{"formula": "bare Cu(111) slab", "case": "reaction Ru(EtCp)2 → C14H17Ru* + H* (by C-H scission; Ru(EtCp)2 = bis(ethylcyclopentadienyl)ruthenium) at a full inhibitor layer of pyridine (bound by pyridine → C5H4N* + ½ H2; 4.7 per nm²), 1.48 nm² of surface per supercell", "xc": "r2SCAN+rVV10", "remark": "the inhibitors move aside, over an unknown barrier", "Bader net atomic charge of the reacting Cu at the saddle point [e]": 0.21, "Bader net atomic charge of the reacting C at the saddle point [e]": -0.18, "Bader net atomic charge of the reacting H at the saddle point [e]": -0.15}